According to LAK on r2SCAN geometries, an O atom (bonded to 1 In, 2 Ga and 1 Zn; 3.92 Å from the defect) at an O vacancy holding one H (charge +1; as H on metal; the missing O was bonded to 2 In and 1 Zn; nearest metals In at 2.1 Å, In at 2.1 Å, Zn at 2.7 Å, Zn at 3.6 Å and Zn at 3.6 Å) in InGaZnO4 (amorphous, low density, 5.53 g/cm³) (remark: such values missed their lab check; a learned potential made the glass) has a ¹⁷O quadrupole coupling constant (C_Q) of 3.80 MHz.